compound; symmetry; case; theory; calculated Eg [eV]
BiIn2SbTe6; Pm; +3% biaxial strain parallel to (001), zero out-of-plane strain; LDA; 0.23
La4Y4BiSb3; I4mm; -; HSE06; 0.00